{"compound": "cubic Al3Sc", "space_group": "Pm-3m", "system": "vacancy-mediated cobalt diffusion, on Al's site, paired with a vacancy of Al", "method": "optB86b-vdW on r²SCAN geometries", "remark": "the same calculation in r2SCAN missed its lab check", "extrinsic diffusion activation energy (fixed vacancy concentration) [eV]": 1.51}
{"compound": "cubic Rh", "space_group": "Fm-3m", "system": "unsupported (110) film with a thickness of 1.35 nm, made, 10 atomic layers, 300 K, current along [001]", "method": "RPBE on rescaled r²SCAN geometries", "remark": "not checked against measurements; functionals differ widely on its moments", "ballistic conductance per unit width at E − EF = -0.2 eV [G₀/nm]": 23.4, "ballistic conductance per unit width at E − EF = -0.1 eV [G₀/nm]": 23.4, "ballistic conductance per unit width at E − EF = +0.1 eV [G₀/nm]": 25.7, "ballistic conductance per unit width at E − EF = +0.2 eV [G₀/nm]": 29.0}
{"compound": "Pd_4 cluster on an h-BN monolayer", "system": "lowest form found, unreacted with the surface", "method": "r²SCAN+rVV10", "remark": "this method missed its lab check; this method wrongly makes the bulk metal magnetic", "energy per metal atom referenced to the bulk phase of the metal [eV]": 2.10}
{"compound": "tricarbonyl(2,3-dimethylbutadiene)ruthenium adsorbed on TiN(111), with a full layer of O in the places of the next N", "system": "coverage 1.08 per nm², intact", "method": "rev-vdW-DF2", "remark": "not checked against measurements; an idealized termination", "energy of adsorption, negative when adsorption is favorable [eV]": -0.54}
{"compound": "reaction H2O* + Cl* → HCl* + OH* on the Ir(111) surface", "method": "rev-vdW-DF2", "O-H bond length in the transition state (breaking bond) [Å]": 3.53, "length of the forming H-Cl bond in the transition state [Å]": 1.31, "imaginary frequency of the transition state (magnitude, rigid slab) [cm^-1]": 182, "Bader charge on the adsorbate in the transition state (net) [e]": -0.29, "ZPE correction to Ea,fwd [eV]": -0.13}
{"compound": "gas-phase ion-pair formation e⁻ + Me2S2 → CH3SSCH2⁺ (rearranged) + H⁻ + e⁻", "system": "parent molecule: dimethyl disulfide", "method": "ωB97M-V//ωB97X-D3(BJ)", "remark": "not checked against measurements", "thermochemical onset at 0 K [eV]": 10.04}
{"compound": "wurtzite AlN with In on 33.3% of the cation sites", "system": "stress-free, one quasi-random Al32In16N48 cell", "method": "r²SCAN", "remark": "the same calculation in r2SCAN+rVV10 missed its lab check", "square of the thickness-mode electromechanical coupling factor kt [%]": 4.9}
{"compound": "gas-phase reaction [Cu(NMe2)]2 → 2 Cu(NMe2)", "method": "ωB97M-V//PBE0-D3(BJ)", "remark": "not checked against measurements", "dissociation enthalpy (T = 298 K) [kJ/mol]": 246.4, "free energy change ΔG for the reaction at 298 K, 1 bar [kJ/mol]": 188, "free energy change ΔG for the reaction at 500 K, 1 bar [kJ/mol]": 147, "free energy change ΔG for the reaction at 700 K, 1 bar [kJ/mol]": 107}
{"compound": "C6H6 adlayer on the Al-terminated Al3Ti (110) facet", "system": "1.87 nm² cell", "method": "rev-vdW-DF2", "remark": "at best metastable in rev-vdW-DF2; a forced packing, past saturation; lies above a mixture of thinner and denser layers in rev-vdW-DF2", "work function at a coverage of 3.7 per nm² [eV]": 4.19}
{"compound": "non-crystalline Ga2O3", "system": "O atom (bonded to 3 Ga; 3.47 Å from the defect) at an O vacancy holding two H (charge +2; as one H on metal and a hydroxyl; the missing O was bonded to 4 Ga; nearest metals Ga at 1.8 Å, Ga at 2.1 Å, Ga at 2.2 Å, Ga at 2.4 Å and Ga at 3.3 Å)", "method": "HSE06 on r²SCAN geometries", "remark": "such values missed their lab check; a learned potential made the glass", "¹⁷O C_Q [MHz]": 3.82}
{"compound": "gas-phase reaction SiH3(OMe) → SiH3 + OMe", "method": "ωB97M(2)//PBE0-D3(BJ)", "remark": "not checked against measurements", "bond dissociation energy at 298 K (as an enthalpy) [kJ/mol]": 461.2}
{"compound": "Ge-F cleavage by H3PO4(aq) in Ge(OH)3-F", "system": "3 further explicit waters, etchant at 1 mol/L, associative path", "method": "LC-ωPBE-D3(BJ)/SMD//B3LYP-D4", "remark": "this method missed its lab check", "Δ‡G at 25 °C (greatest increase from the reactants or any preceding local minimum) [kJ/mol]": 38.4, "log10(k_Eyring/s⁻¹) per bond at 25 °C with 1 mol/L etchant": 6.1}
{"compound": "reaction between adsorbed Ti(CH3)2 and adsorbed H giving adsorbed Ti(CH3) and adsorbed CH4 on Si-terminated C49-TiSi2(021) (indexed with a < c < b)", "method": "rev-vdW-DF2", "remark": "this method puts whole depositions too far uphill; a bond is so stretched that an adsorbate may be little more than its pieces", "ΔE_rxn (species adsorbed separately) [eV]": -0.11}
{"compound": "oxygen vacancy (V_O) close to the interface between amorphous HfO2 and amorphous Al2O3", "system": "5.2 Å into the amorphous HfO2 from interface 2, at a site bonded to 4 Hf", "method": "HSE", "remark": "one site in one model", "net spin moment, q = +1 [Bohr magnetons]": 1, "d_min(Hf–Hf) across the vacancy, q = +1 [Å]": 3.36, "largest Hirshfeld-projected spin on any one atom, an Hf atom, charge state +1 [Bohr magnetons]": 0.25}
{"compound": "amorphous Si3N4 surface with 4.3 NH2 nm⁻² and 4.3 NH nm⁻²", "system": "reaction RuO4 → RuO4* (in which the surface's Si-N bond parts) at a full inhibitor layer of 2,2,6,6-tetramethyl-3,5-heptanedione (enol) (bound by Hthd + NH2* → C11H19O2* + NH3; 1.7 per nm²), 1.16 nm² cell, gas at 10 Pa", "method": "transition-state theory on r²SCAN+rVV10", "remark": "not checked against measurements; a structure isn't fully relaxed; from a constrained structure, not a true saddle; its edge-sharing tetrahedra may be unusually reactive; its electronic state is in doubt; one patch of a glass that a learned potential made; other bonds change too; the slab has a lower form; with estimated vibrations", "log10(ν / s⁻¹) of the reaction out of the adsorbed state at 250 °C": 12.3, "log10 of the surface reaction rate constant relative to the adsorbed state, k in s⁻¹, T = 250 °C": -21.8}
{"compound": "amorphous phase of InGaZnO4 (3 K/ps quench)", "system": "O atom (neighbours Ga at 1.83 Å (which has 4 O), Zn at 1.87 Å (3 O), In at 2.16 Å (4 O); 2.63 Å from the defect) at an O vacancy holding two H (charge +1; as H2; the missing O was bonded to 1 In, 1 Ga and 1 Zn; nearest metals In at 2.1 Å, Zn at 2.4 Å, Zn at 2.9 Å, Ga at 3.0 Å and Ga at 3.2 Å)", "method": "HSE06 on r²SCAN geometries", "remark": "not checked against measurements; a learned potential made the glass; it may ionize in a larger cell; this form is never the stable one in HSE06", "¹⁷O Fermi contact term [MHz]": -107, "smallest-magnitude principal value of the ¹⁷O hyperfine tensor [MHz]": -99.0, "principal ¹⁷O hyperfine coupling constant of intermediate magnitude [MHz]": -99.0, "¹⁷O hyperfine principal value (largest in magnitude) [MHz]": -123}
{"compound": "tetragonal (P42/nmc) HfO2 doped with 6.25 at.% Ti (cation basis)", "system": "clamped to the polar phase's (001) plane at -3% biaxial strain, in its own lowest orientation, one quasi-random Hf30Ti2O64 cell", "method": "GGA-PBEsol", "remark": "the same calculation in r2SCAN+rVV10 missed its lab check; the tetragonal cell is distorted, and is tetragonal only on average", "mean static relative permittivity at constant strain": 31.6, "out-of-plane static dielectric constant at fixed strain, with the fourfold axis along the film normal": 19.1, "lowest principal static dielectric constant at constant strain": 19.0, "intermediate principal clamped static permittivity ε^S": 33.6, "highest principal static relative permittivity at constant strain": 42.4}
{"compound": "polar orthorhombic (Pca21) HfO2 with Lu on 12.5% of the cation sites and compensating vacancies on 3.12% of the O sites", "system": "stress-free, one quasi-random Hf28Lu4O62 cell, uniform polarization reversal with oxygen crossing the cation planes, through Pbcm", "method": "HSE06 on r²SCAN+rVV10 geometries", "calculated band gap (at the transition state) [eV]": 4.8}
{"compound": "amorphous mixed oxide of indium, gallium and zinc in the atomic proportions 3:1:1", "system": "O atom (bonded to 4 In; 3.99 Å from the defect) at interstitial H (charge +1; as a hydroxyl; nearest metals In at 2.5 Å, In at 2.8 Å, In at 2.9 Å, In at 3.1 Å and In at 3.1 Å)", "method": "r²SCAN", "remark": "not checked against measurements; a learned potential made the glass; without the cell's charged background, about 0.2 eV higher per unit of positive charge; with the core hole its sign may differ", "O 1s binding energy shift in the initial-state approximation, relative to the O mean in the pristine film [eV]": 0.07, "initial-state oxygen 1s core-electron binding energy minus that of the same atom without the defect [eV]": 0.04}
{"compound": "inward diffusion of N at the Cu(100) surface", "system": "1.7 N atoms/nm², from its most stable site on the surface to that up to 2.15 Å deep", "method": "rev-vdW-DF2 + harmonic transition-state theory", "log10 k (k in s⁻¹) at 200 °C": -6.4, "log10 k (k in s⁻¹) at 300 °C": -3.0, "log10 k (k in s⁻¹) at 400 °C": -0.6}
{"compound": "gaseous WF⁺", "system": "quintet, cation of: tungsten monofluoride", "method": "ωB97X-D3(BJ)", "ZPE correction [eV]": 0.049, "harmonic wavenumber (ωe) [cm^-1]": 785}
{"compound": "single C atom on freestanding 1L h-BN with one V_B defect", "method": "rev-vdW-DF2 on r²SCAN+rVV10 geometries", "remark": "barely checked against measurements", "E(host) + E(free atom) − E(host + atom) at the lowest-energy site [eV]": 13.59}
{"compound": "rutile-type TiO2 with 1 Sn substituted for Ti per 8 formula units", "system": "(110) film clamped to the lattice of SnO2, space group Cm, the ideal rutile cell's axes a ≤ b", "method": "LDA", "remark": "the same calculation in r2SCAN+rVV10 missed its lab check; the cell is polar, so this may be a frozen ferroelectric's response; r2SCAN+rVV10 missed a lab check of how strain shifts anatase's soft mode; undoped rutile TiO2 comes out much too soft", "soft-mode frequency ωs in the a direction [cm^-1]": 50, "ω_soft (E ∥ b) [cm^-1]": 50, "ω_soft (E ∥ c) [cm^-1]": 104, "Δε_soft/ε_ion along a": 0.16, "relative weight of the soft mode in the phonon part of the permittivity (E ∥ b)": 0.16, "relative contribution of the soft mode to the lattice dielectric constant along c": 0.16}
{"compound": "reaction Ru(PhEt)(chd)* + O* → Ru(PhEt)* + cyclo[CH(O)CH2CH2CHCHCH]* on Ru(10-15)", "system": "PhEt: ethylbenzene, chd: 1,3-cyclohexadiene", "method": "RPBE//rev-vdW-DF2", "remark": "a bond is so stretched that an adsorbate may be little more than its pieces; the barrier may be far too high, as the path may not begin at the reactant's lowest pose; the path may not begin at the reactant's pose; DFT didn't follow the whole path", "Ea relative to separately adsorbed reactants [eV]": 3.44}
{"compound": "pair of neutral Cl and Co atoms in vacuum", "system": "lowest electronic state found, relative to the separate atoms", "method": "scalar-relativistic Hartree-Fock", "remark": "not checked against measurements", "two-body interaction energy at 0.5 Å separation [eV]": 885.1, "two-body interaction energy at 0.6 Å separation [eV]": 510.3, "two-body interaction energy at 0.7 Å separation [eV]": 283.9, "two-body interaction energy at 0.8 Å separation [eV]": 162.1, "two-body interaction energy at 0.9 Å separation [eV]": 98.63, "two-body interaction energy at 1 Å separation [eV]": 64.22}
{"compound": "loss of one H atom from adsorbed CHOH to the surface, forming HCO* and H*, on Si-terminated NiSi2(111)", "method": "rev-vdW-DF2", "remark": "not checked against measurements", "ΔE_rxn (species adsorbed separately) [eV]": -0.53}
{"compound": "regular Si-O bond near the interface of SiO2 on Si0.75Ge0.25(001) strained to Si", "system": "0.8 Å into the amorphous SiO2 from interface 1, total charge 0, reaction: Si-O + H2 → Si-H + H-O", "method": "r²SCAN", "remark": "one path at one site in one model; only H's modes are counted; not checked against measurements", "zero-point vibrational energy (ZPVE) correction to the forward barrier height, with H [eV]": 0.128, "ZPE correction to the forward barrier (D) [eV]": 0.090, "ΔZPE‡_rev (H) [eV]": -0.109, "zero-point vibrational energy correction to the reverse activation barrier, deuterium isotope [eV]": -0.077, "reaction ZPE change, products minus reactants, with ¹H [eV]": 0.237, "ZPE correction to the reaction energy (D) [eV]": 0.168}
{"compound": "HfCl2⁻ + Cl dissociation channel of electron attachment to an isolated HfCl3 molecule", "method": "ωB97M-V//ωB97X-D3(BJ)", "remark": "not checked against measurements", "thermochemical onset at 0 K [eV]": 3.79}
{"compound": "Mo(110)-(2×1)-O (θ = 1/2, 3-fold hollow sites)", "system": "surface Mo atom (bonded to 2 O and 10 Mo, and to O of the adsorbate; 1.1 Å below the adsorbate-free surface's top heavy atom) beside intact adsorbed acetone, coverage 0.89 per nm²", "method": "r²SCAN ΔSCF on r²SCAN+rVV10 geometries", "Mo 3d5/2 core-level binding energy relative to EF (calibrated against one experimental peak) [eV]": 228.40, "ΔBE(Mo 3d5/2) vs. the substrate peak [eV]": 0.50, "initial-state Mo 3d5/2 chemical shift referenced to the substrate signal [eV]": 0.58, "final-state term of ΔEB(Mo 3d5/2) relative to the substrate peak [eV]": -0.08}
{"compound": "junction of face-centered cubic iridium (111) with RhAl(110) in the CsCl structure", "system": "listed from the bottom up, matched at 15:8 surface cells, strained by up to 1.6%, close-packed rows parallel", "method": "RPBE", "remark": "the same calculation in r2SCAN missed its lab check; an idealized interface", "work of adhesion between the lower Ir and the upper RhAl [J/m^2]": 3.32}
{"compound": "adsorbate-free Pt(111)", "system": "one impact of a neutral 6.8 eV Xe atom, incident at 45° from the normal, on a line that passes 1.09 Å from Pt at the top and 1.00 Å from Pt at the top, slab at 0 K, depths below the host's highest atom, negative above it", "method": "r²SCAN molecular dynamics", "remark": "one trajectory, not a mean", "increase in potential energy at t = 352.1 fs [eV]": 1.13, "increase in potential energy at t = 394.1 fs [eV]": 1.12}
{"compound": "pair of neutral B and Sb atoms in vacuum", "system": "lowest electronic state found, relative to the separate atoms", "method": "scalar-relativistic LDA", "remark": "not checked against measurements", "two-body interaction energy at 1.5 Å separation [eV]": 1.325, "two-body interaction energy at 1.6 Å separation [eV]": -0.876, "two-body interaction energy at 1.8 Å separation [eV]": -2.856, "two-body interaction energy at 2 Å separation [eV]": -3.485}